Simulation summary

maricite-type AgMnVO₄
functional: HSE06
computed least direct gap: 3.31 eV

Mg₁₆RhAl₁₂ [R3m, No. 160]
functional: r2SCAN
plasma frequency: 3.50 eV
rms Fermi velocity: 5.15 ×10⁵ m/s
resistivity times mean free path: 22.6 ×10⁻¹⁶ Ω m²
lowest plasma frequency: 3.38 eV
highest plasma frequency: 3.55 eV
resistivity times mean free path along best axis: 22.5 ×10⁻¹⁶ Ω m²

CsYGeS₄ [P2₁/m, No. 11]
functional: r2SCAN+rVV10
electron mass (along b): 0.44 m_e
electron mass (along a): 1.0 m_e
electron mass (normal to the ab plane): 41 m_e

Na₃Sr₂OsO₆ [C2/m, No. 12]
functional: r2SCAN
largest spin moment within a sphere: 1.44 μB